First-principles data

RPBE-D3//r²SCAN+rVV10 gives AuMe3(PMe3) adsorbed on α-cristobalite SiO2(101) with 4.9 single silanols per nm² (coverage 0.61 per nm², intact) (remark: the same calculation in r2SCAN+rVV10 missed its lab check) an electronic adsorption energy ΔE_ads, exothermic negative of -0.91 eV.